Simulation summary

Task: estimate the r2SCAN+rVV10 result for Li₄BN₂(N₃) (Cmmm, No. 65).
Answer: density 1.48 g/cm³ and cohesive energy 4.30 eV/atom

Q: What does r²SCAN give for Sc₃MgH₆ (P3̄m1, No. 164)?
A: The volume is 10.5 Å³/atom.

Task: estimate the HSE result for Ba3PdBr4 (I4/mcm).
Answer: theoretical band gap 1.29 eV

Q: What does r²SCAN give for VIrBe (Pnma, No. 62)?
A: The volume is 11.7 Å³/atom.

Task: estimate the GGA-PBE result for Sr₄Fe₃ZrO₁₂ (Im3̄, No. 204).
Answer: theoretical band gap 0.00 eV

Q: What does r²SCAN give for MnFe2B4 (Immm)?
A: The magnetic moment is 0.00 μB/atom.

Task: estimate the r²SCAN result for MoPdP8 (P-31c).
Answer: shear modulus 106 GPa and Young's modulus 257 GPa

Q: What does a study of an altermagnet's splitting in HSE06 (with r2SCAN+U's k-mesh correction) give for post-perovskite NaNiF₃ (remark: from a coarse k-mesh)?
A: The mean altermagnetic splitting in HSE06 is 0.003 eV.